Computed values

With HSE06@PBE, we obtain for a two-dimensional (2D) nanosheet of InBiSe3 (+2.4% uniaxial strain in its plane, at right angles to a shortest lattice vector) a calculated minimum direct energy gap of 1.224 eV.